Simulation summary

The reaction O-H* + Mo(NtBu)2(NMe2)2 → O-Mo(NtBu)2(NMe2)* + HNMe2 (Mo(NtBu)2(NMe2)2 = bis(tert-butylimido)bis(dimethylamido)molybdenum) on amorphous WO3 with an OH density of 4.1 nm⁻², as a model of native W oxide (supercell area of 1.46 nm²) was studied in rev-vdW-DF2//r2SCAN+rVV10 (remark: not checked against measurements; one patch of a glass that a learned potential made; other bonds change too; the product isn't quite the equation's), where its reaction energy (from the separated reactants to the separated products) equals -1.42 eV.
Within RPBE//rev-vdW-DF2, dissociation of adsorbed SiCl3CH2CHCH2 into adsorbed SiCl2CH2CHCH2 and an adsorbed Cl atom on Si-terminated PtSi(011) (axes b < a < c) (remark: not checked against measurements) is found to have a reaction energy (each species adsorbed separately) of -0.64 eV.
Within optB88-vdW//rev-vdW-DF2, breakdown of CHNC already adsorbed on iridium (111) into CH* and CN* (remark: not checked against measurements) is found to have a reaction energy (each species adsorbed separately) of -0.62 eV.
Within optB88-vdW//rev-vdW-DF2, the reaction Si2H6* → 2 SiH3* on Si-terminated tetragonal MoSi2(112) (remark: not checked against measurements) is found to have a reaction energy (each species adsorbed separately) of -1.28 eV.
the Langmuir–Hinshelwood step cyclo[CCCHCHCHCH](a) + O(a) → cyclo[CCCCHCHCH](a) + OH(a) over Rh(211) was studied in RPBE//rev-vdW-DF2 (remark: not checked against measurements), where its reaction energy (each species adsorbed separately) equals -0.07 eV.
the decomposition of surface-bound Al(CH3)2Cl2 to surface-bound Al(CH3)Cl2 and CH3 on aluminum-terminated Al3Ti(110) was studied in optB88-vdW//rev-vdW-DF2 (remark: this method puts whole depositions too far uphill), where its reaction energy (each species adsorbed separately) equals -0.22 eV.
Within r2SCAN+rVV10, the reaction [C4H9S]* + MoCl5 → Cl* + [C4H9S]MoCl4 at a full inhibitor layer of butanethiol (bound by BuSH + OH* → C4H9S* + H2O; 5.7 per nm²), less one molecule per cell, on w-CoO(0001) with a bridging OH density of 5.7 × 10¹⁴ cm⁻² (Co native oxide model) (supercell area of 1.40 nm²) (remark: not checked against measurements; other bonds change too) is found to have a reaction energy (from the separated reactants to the separated products) of -0.13 eV.
Within r2SCAN+rVV10//rev-vdW-DF2, the reaction cyclo[CH(SiH)CHCHCHCH]* → cyclo[CH(Si)CHCHCHCH]* + H* on Si-terminated TaSi2(10-12) (remark: not checked against measurements) is found to have a reaction energy (each species adsorbed separately) of -0.27 eV.
The etch step *NiF + *F → NiF2(g) (the Ni is an adatom, and takes F from the terrace) on NiAl(110) with 1.1 F per square nanometre adsorbed on its terrace (cell area 0.92 nm²) was studied in rev-vdW-DF2//r2SCAN+rVV10 (remark: not checked against measurements; its electronic state is in doubt; the open-shell product is less sure), where its reaction energy (to the separated products) equals 3.64 eV.
Within r2SCAN+rVV10//rev-vdW-DF2, the reaction CuCl* + BH2* → Cu* + BH2Cl* on Cu(111) (remark: this method puts whole depositions too far uphill) is found to have a reaction energy (each species adsorbed separately) of 0.08 eV.
The reaction CH3* + H* → CH2* + H2(g) (elimination from an adsorbed fragment; the group's H leaves with the other site's H) at two neighbouring top atoms (Ga-CH3 and Ga-H) on otherwise hydrogen-covered GaN(0001) surface (H on 3 of every 4 surface atoms, 1.05 nm² slab cell) was studied in ωB97M-V//r2SCAN+rVV10 (remark: not checked against measurements), where its reaction energy (to the separated products) equals 2.07 eV, its reaction energy (to the separated products, at the best site found) equals 1.94 eV, its reaction energy (to the adsorbed products, before desorption) equals 1.91 eV and its desorption energy of the gaseous product equals 0.15 eV.
Within r2SCAN+rVV10//rev-vdW-DF2, AlH(CH3)2I(ads) → Al(CH3)2I(ads) + H(ads) on Al-terminated Al3Ta(110) (remark: this method puts whole depositions too far uphill) is found to have a reaction energy (each species adsorbed separately) of -0.10 eV.
Within optB88-vdW//rev-vdW-DF2, the reaction Co(Me-amd)2* → Co(Me-amd)* + Me-amd* on Si-terminated CoSi2(111) (Me-amd: N,N'-dimethylacetamidinate) (remark: this method puts whole depositions too far uphill) is found to have a reaction energy (each species adsorbed separately) of -1.01 eV.
Within r2SCAN+rVV10//rev-vdW-DF2, H2 dissociation (H2* → 2 H*) on Ru(0001) with 1.9 preadsorbed acac ligands per nm² (1.59 nm² cell, acac: acetylacetonate) (remark: not checked against measurements; an adsorbed state may be short-lived) is found to have a reaction energy (each species adsorbed separately) of -0.77 eV.
Within ωB97M-V//r2SCAN+rVV10, the reaction OH* + BuSH → SBu* + H2O (BuSH = butanethiol) on a-TiO2 with an OH site density of 4.1 sites/nm² (supercell area of 1.46 nm²) (remark: not checked against measurements; one patch of a glass that a learned potential made) is found to have a reaction energy (from the separated reactants to the adsorbed products) of -0.66 eV, a reaction energy (from the separated reactants to the separated products) of -0.01 eV and a desorption energy of the gaseous product of 0.65 eV.
The reaction SiH2* → Si* + H2(g) (elimination from an adsorbed fragment; the group's H leaves with one of its own H atoms) bridging neighbouring atoms of two dimers in one row (Si and Si) on otherwise clean Si(001)-2×1 (2.36 nm² cell) was studied in rev-vdW-DF2//r2SCAN+rVV10 (remark: not checked against measurements; the reference surface relaxed to a lower form), where its reaction energy (to the separated products) equals 1.09 eV, its reaction energy (to the adsorbed products, before desorption) equals 1.06 eV and its desorption energy of the gaseous product equals 0.02 eV.